DFT results

DD-PBE0 on HSE06 geometries predicts that In on the Ga site adjacent to Li on the Ga site in GaN (charge -1, spin 1/2, about Cs symmetry, nucleus: Ga with 4 N at 1.93 to 1.96 Å, 1.94 Å from the atom with the most spin, mean of 2 alike) (remark: the isotropic part lacks core polarization) has an A$_{iso}$(⁶⁹Ga) of -87.6 MHz and an axial hyperfine coupling constant b of ⁶⁹Ga (with A∥ = a + 2b) of -0.76 MHz.